First-principles data

| formula | case | functional | remark | result |
|---|---|---|---|---|
| free-standing HfO2 slab (parent phase: monoclinic P21/c, orientation: (-101), cation layers: 8) | 1×2 cell, bare | r²SCAN+rVV10 | not checked against measurements | average Bader charge per cation in cation layer 1 from each surface, both sides averaged 2.58 e; average Bader charge per cation in cation layer 2 from each surface, both sides averaged 2.65 e; average Bader charge per cation in cation layer 3 from each surface, both sides averaged 2.65 e; average Bader charge per cation in cation layer 4 from each surface, both sides averaged 2.65 e |
| t-ZrO2 (110) slab in vacuum (P42/nmc, 8 cation layers) | indexed on a 3.6 × 3.6 × 5.2 Å cell, with 2 H2O taken up on each face per 26 Å² cell | r²SCAN+rVV10 | not checked against measurements | average Bader charge per cation in cation layer 1 from each surface, both sides averaged 2.71 e; average Bader charge per cation in cation layer 2 from each surface, both sides averaged 2.68 e; average Bader charge per cation in cation layer 3 from each surface, both sides averaged 2.69 e; average Bader charge per cation in cation layer 4 from each surface, both sides averaged 2.68 e |
| vacuum-separated Hf0.5Zr0.5O2 (101) slab containing 8 cation planes and constructed from the non-centrosymmetric orthorhombic structure (space group Pca2_1) | polar axis c, Hf and Zr in alternate planes, with 2 × (O replaced by 2 F) on each face per 37 Å² cell | r²SCAN+rVV10 | not checked against measurements; it may have no barrier to the lower form; only metastable | mean QTAIM charge of the cations in cation plane 1 from the surface at the positive end of the polarization 2.68 e; mean QTAIM charge of the cations in cation plane 2 from the surface at the positive end of the polarization 2.69 e; mean QTAIM charge of the cations in cation plane 3 from the surface at the positive end of the polarization 2.68 e; mean QTAIM charge of the cations in cation plane 4 from the surface at the positive end of the polarization 2.67 e; mean QTAIM charge of the cations in cation plane 5 from the surface at the positive end of the polarization 2.67 e; mean QTAIM charge of the cations in cation plane 6 from the surface at the positive end of the polarization 2.67 e |